First-principles data

compound & symmetry & theory & result \\
\hline
CrRh5Pt2 & I4/mmm & DFT (r2SCAN) & magnetic moment 0.07 μB/atom \\
Mg5InAl & P4/mmm & DFT (r2SCAN) & DOS at the Fermi level 0.32 per eV per atom \\